Calculated properties

S in the symmetric tilt Σ3(111)/[11̄0] GB of fcc Ir, solute swapped for an Ir atom 0.4 Å from the plane of the boundary, one per 0.77 nm² of boundary area | r2SCAN (remark: this method missed its lab check) | segregation energy relative to a substitutional site in bulk Ir (negative = favorable segregation) -0.21 eV